formula & system & method & remark & result \\
\hline
loss of one Cl atom from adsorbed Hf(NH)Cl to the Hf/N-terminated HfN(100) surface, leaving Hf(NH)* and Cl* & - & rev-vdW-DF2 & this method puts whole depositions too far uphill; the program warned about an electronic state & reaction energy at infinite separation of the adsorbed species 0.85 eV \\
splitting of chemisorbed Si3H8 into adsorbed SiH3SiHSiH3 and a hydrogen adatom on Si-terminated TaSi2(10-12) & - & rev-vdW-DF2 & not checked against measurements; an adsorbate has partly split & reaction energy at infinite separation of the adsorbed species -0.80 eV \\
hydroxylated rutile-SnO2(110) carrying 4.7 terminal OH nm⁻² and 4.7 bridging OH nm⁻² & reaction O-H* + (O)2Sn(NMe2)2* → (O)3Sn(NMe2)* + HNMe2 (later ligand exchange; following O-H* + Sn(NMe2)4 → O-Sn(NMe2)3* + HNMe2 and then O-H* + O-Sn(NMe2)3* → (O)2Sn(NMe2)2* + HNMe2; the grafted Sn is bonded to two O of the surface), 1.29 nm² surface cell & HSE06-D3(BJ)//r²SCAN+rVV10 & not checked against measurements; sensitive to the slab's thickness; the proton has already passed before the step; the starting fragment isn't quite the equation's & ΔE_rxn (separated products) 1.96 eV; ΔE_r at the best site identified, products at infinite separation 1.07 eV \\
surface reaction MoCl4(ads) + Si(ads) → MoCl3(ads) + SiCl(ads) on Mo(110) & - & r²SCAN+rVV10//rev-vdW-DF2 & this method puts whole depositions too far uphill & reaction energy at infinite separation of the adsorbed species 1.15 eV \\
pristine Ru(0001) & reaction Hf(NEtMe)4 → C12H31HfN4* + H* (by C-H scission; Hf(NEtMe)4 = tetrakis(ethylmethylamido)hafnium) at a full inhibitor layer of acetylacetone (enol) (bound by Hacac → C5H7O2* + ½ H2; 2.5 per nm²), 1.57 nm² supercell & optB88-vdW//r²SCAN+rVV10 & not checked against measurements; a product has no bond to the surface, and might desorb; the inhibitors move aside, over an unknown barrier & ΔE_r for forming the adsorbed products from the non-interacting reactants -0.29 eV \\
W(110)-(2×1)-O surface (0.5 ML, threefold hollow sites) & reaction MoO2Cl2 → MoO2Cl* + Cl* (dissociative adsorption), 1.13 nm² surface cell & r²SCAN+rVV10 & not checked against measurements & reaction energy at the most stable site found, from separated reactants to product -2.78 eV \\
the reaction CCHCC* → CHC* + C2* on Al/Ir-terminated IrAl(110) & - & RPBE//rev-vdW-DF2 & not checked against measurements & reaction energy at infinite separation of the adsorbed species -0.03 eV \\
surface reaction Rh(CH2CHCH2)3(ads) + O(ads) → Rh(CH2CHCH2)2(CH2CHCH)(ads) + OH(ads) on Rh(211) & - & optB88-vdW//rev-vdW-DF2 & this method puts whole depositions too far uphill & reaction energy at infinite separation of the adsorbed species -0.59 eV \\
H-terminated 4H-SiC(000-1) with bilayer steps & reaction H* + H* → H2(g) (recombinative desorption) at an atom of a step's edge and a top atom bonded to it (Si-H and C-H), 2.62 nm² surface cell & r²SCAN+rVV10 & not checked against measurements & ΔE_rxn (separated products) 2.94 eV; reaction energy ΔE before by-product desorption, products adsorbed 2.86 eV; ΔE_des of the gaseous product 0.08 eV \\
the reaction Si3H8* + Br* → SiH3SiH2SiH2* + HBr* on Si-terminated C54-TiSi2(111) & - & r²SCAN+rVV10//rev-vdW-DF2 & not checked against measurements & reaction energy at infinite separation of the adsorbed species 0.80 eV \\
dissociation of adsorbed cyclo[CH(SiH)CHCHCHCH] into adsorbed Cp and SiH on the Ni-terminated (100) surface of δ-Ni2Si (lattice parameters b < a < c) & - & optB88-vdW//rev-vdW-DF2 & not checked against measurements & reaction energy at infinite separation of the adsorbed species 0.10 eV \\
fragmentation of adsorbed Ti(CH3)F3 into TiF3 and CH3 adspecies on Al-terminated Al3Ti(110) & - & rev-vdW-DF2 & this method puts whole depositions too far uphill & reaction energy at infinite separation of the adsorbed species 0.64 eV \\
amorphous HfO2 with 6.7 OH per nm² & reaction [C6H13S]* + HfCp(NMe2)3 → NMe2* + [C6H13S]Hf(C5H5)(NMe2)2 (HfCp(NMe2)3 = (cyclopentadienyl)tris(dimethylamido)hafnium) at a full inhibitor layer of hexanethiol (bound by HexSH + OH* → C6H13S* + H2O; 4.2 per nm²), less one molecule per cell,, 1.19 nm² cell & HSE06-D3(BJ)//r²SCAN+rVV10 & not checked against measurements; one patch of a glass that a learned potential made & ΔE_r for forming the adsorbed products from the non-interacting reactants -0.92 eV; E(separated products) − E(separated reactants) 0.06 eV \\
α-cristobalite SiO2(101) terminated by 4.9 non-geminal single silanol groups per nm² & reaction O-H* + WCl5 → O-WCl4* + HCl (first ligand exchange), 1.63 nm² surface cell & r²SCAN+rVV10 & not checked against measurements & E(separated products) − E(separated reactants) -0.63 eV; reaction energy ΔE, separated reactants → adsorbed products (before desorption) -1.20 eV; ΔE_des of the gaseous product 0.58 eV \\
the reaction cyclo[C(CH2CH3)(SiH3)CHCHCHCH]* → (EtCp)* + SiH3* on Si-terminated IrSi(011) (axes b < a < c) & - & optB88-vdW//rev-vdW-DF2 & not checked against measurements & reaction energy at infinite separation of the adsorbed species -0.97 eV \\
amorphous hydrogenated silicon carbide (a-SiC:H) containing 42 at.% hydrogen (Si40C44H60 model) & reaction Si-Si + HF → Si-F + H-Si of one molecule with one Si-Si bond, attack at Si bearing 3 C and 1 Si, leaving Si bearing 3 C and 1 Si at 96°, 101° and 118° to the reacting bond, one 2.4 Å bond chosen for low transition-state energy & PBE0-D3(BJ) on r²SCAN+rVV10 geometries & the same calculation in r2SCAN+rVV10 missed its lab check on reaction energies; the glass is a bond-switching model & Δ_rE relative to the infinitely separated molecule and glass, negative if exoergic -0.89 eV \\
a-Si3N4 with an areal density of 4.3 per nm² for NH2 and 4.3 per nm² for NH & reaction pyrrole → NC4H4* + H* (by N-H scission, opening one of the surface's Si-N bonds), 1.16 nm² supercell & rev-vdW-DF2//r²SCAN+rVV10 & not checked against measurements; its edge-sharing tetrahedra may be unusually reactive; one patch of a glass that a learned potential made; the slab has a lower form & annealed-surface reaction energy, separated reactants to adsorbed products -0.59 eV \\
reaction Ni(acac)* → Ni* + acac* on Ni/Si-terminated NiSi(111) & acac: acetylacetonate & optB88-vdW//rev-vdW-DF2 & this method puts whole depositions too far uphill & reaction energy at infinite separation of the adsorbed species -0.39 eV \\
the reaction Mo((CH3)3CN)2(N(CH3)2)2(NH2)* → Mo((CH3)3CN)2(HN(CH3)2)(N(CH3)2)(NH)* on Mo/N-terminated β-Mo2N(001) & - & optB88-vdW//rev-vdW-DF2 & this method puts whole depositions too far uphill & reaction energy at infinite separation of the adsorbed species 0.17 eV \\
the reaction SiH2Br* → SiHBr* + H* on Si-terminated Mo3Si(110) & - & rev-vdW-DF2 & not checked against measurements & reaction energy at infinite separation of the adsorbed species 0.12 eV \\
reaction Cu(cod)* → Cu(cyclo[CCH2CH2CHCHCH2CH2CH])* + H* on Al-terminated θ-CuAl2(001) & cod: 1,5-cyclooctadiene & rev-vdW-DF2 & this method puts whole depositions too far uphill; the surface itself rearranges & reaction energy at infinite separation of the adsorbed species 0.32 eV \\
SiCl3CH3* → SiCl2CH3* + Cl* on the Si-terminated tetragonal WSi2(112) surface & - & rev-vdW-DF2 & not checked against measurements & reaction energy at infinite separation of the adsorbed species -1.34 eV \\
pristine Cu(111) & reaction C5H7O2* + H2O → Hacac + OH* at a full inhibitor layer of acetylacetone (enol) (bound by Hacac → C5H7O2* + ½ H2; 2.7 per nm²), 1.48 nm² supercell & RPBE//r²SCAN+rVV10 & r2SCAN+rVV10 missed its lab check on layers' densities and losses & E(separated products) − E(separated reactants) -0.72 eV \\
Si(111), with one Cl on each top Si atom & etch step (*Si)2SiCl2 → the surface without it + SiCl2(g) (SiCl2 leaving; once the site has reacted with 1 Cl2), 1.15 nm² cell & HSE06-D3(BJ)//r²SCAN+rVV10 & r2SCAN+rVV10 missed its lab check on desorption; an adsorbed atom starts beneath the surface; includes the strain of a crowded layer & reaction energy including product desorption 0.81 eV \\
CH3CH* -> CH2CH* + H* on PtSi(011) with Si termination, in the b < a < c setting & - & RPBE//rev-vdW-DF2 & not checked against measurements & reaction energy at infinite separation of the adsorbed species -0.67 eV \\
H:Si0.5Ge0.5(001)-2×1 & reaction H* + H* → H2(g) (recombinative desorption) at the two atoms of one dimer (Si-H and Si-H), 2.46 nm² surface cell & rev-vdW-DF2//r²SCAN+rVV10 & not checked against measurements; one random arrangement of the alloy & ΔE_rxn (separated products) 1.86 eV; reaction energy ΔE before by-product desorption, products adsorbed 1.81 eV; ΔE_des of the gaseous product 0.06 eV \\
splitting of molecularly adsorbed H2 into 2 H adatoms on N/Ti-terminated TiN(100) & - & optB88-vdW//rev-vdW-DF2 & not checked against measurements & reaction energy at infinite separation of the adsorbed species 0.51 eV \\
amorphous TiO2 surface with an OH density of 4.1 nm⁻² & reaction [C2H5O]* + HfCl4 → Cl* + [C2H5O]HfCl3 at a full inhibitor layer of ethanol (bound by EtOH + OH* → C2H5O* + H2O; 4.1 per nm²), less one molecule per cell,, 1.46 nm² supercell & optB88-vdW//r²SCAN+rVV10 & not checked against measurements; in the adsorbed product the ligand only bridges to the surface; one patch of a glass that a learned potential made & ΔE_r for forming the adsorbed products from the non-interacting reactants -1.81 eV \\
a-Al2O3 & reaction Al-O + H2 → Al-H + H-O of one molecule with one Al-O bond, mean of representative bonds, n = 3 & rev-vdW-DF2 on r²SCAN+rVV10 geometries & the same calculation in r2SCAN+rVV10 missed its lab check on reaction energies; a learned potential made the glass; the search is unsure in glasses with a metal; many such bonds gave no path; at some sites the attacked bond doesn't fully break & Δ_rE relative to the infinitely separated molecule and glass, negative if exoergic 1.85 eV \\
dissociation of adsorbed AlH2(acac) into adsorbed AlH2 and adsorbed acac on Al/Co-terminated CoAl(110) & acac: acetylacetonate & RPBE//rev-vdW-DF2 & this method puts whole depositions too far uphill & reaction energy at infinite separation of the adsorbed species 2.04 eV \\
splitting of chemisorbed AlH2(CH3) into adsorbed AlH(CH3) and a hydrogen adatom on Al-terminated RuAl(100) & - & optB88-vdW//rev-vdW-DF2 & this method puts whole depositions too far uphill & reaction energy at infinite separation of the adsorbed species 0.79 eV \\
CH3OH* → CH2OH* + H* on Ir(211) & - & r²SCAN+rVV10//rev-vdW-DF2 & not checked against measurements & reaction energy at infinite separation of the adsorbed species -0.92 eV \\